* Hg5Se4Te in R3m, (0001) plane strained biaxially by -1.5%: r2SCAN meta-GGA strain normal to the (0001) plane 1.388 %
* 9R-RuBaO3 in R-3m, (0001) plane strained biaxially by +1%: r2SCAN meta-GGA strain normal to the (0001) plane -0.591 %
* Sn6GeSi3 in R3m, (0001) plane strained biaxially by +3%: r2SCAN meta-GGA strain normal to the (0001) plane -1.310 %
* AlAsSiS in P3m1, (0001) plane strained biaxially by +0.5%: HSE06+D3 strain normal to the (0001) plane -0.445 %
* CoLa in P6_3/mmc, (0001) plane strained biaxially by +1%: DFT (PBEsol) strain normal to the (0001) plane -0.657 %
* Ga2Co2Ge in P-3m1, (0001) plane strained biaxially by -2%: r2SCAN meta-GGA strain normal to the (0001) plane 1.431 %
* Ni2CoNb3Si3 in P3m1, (0001) plane strained biaxially by +0.5%: r2SCAN meta-GGA strain normal to the (0001) plane -0.461 %
* V2GaC in P63/mmc, +2% biaxial strain in the (0001) plane: r2SCAN meta-GGA strain normal to the (0001) plane -1.537 %
* Ni2TiSi6 in P-3m1, (0001) plane strained biaxially by -3%: r2SCAN meta-GGA strain normal to the (0001) plane 1.768 %
* BaCu4As2 in R-3m, -1.6% biaxial strain in the (0001) plane: r2SCAN meta-GGA strain normal to the (0001) plane 1.063 %
* Al2GaAs3 in P3m1, (0001) plane strained biaxially by +3.6%: HSE06 hybrid DFT strain normal to the (0001) plane -1.688 %
* Hf2N2Se in P6_3/mmc, (0001) plane strained biaxially by +1.6%: r2SCAN meta-GGA strain normal to the (0001) plane -1.109 %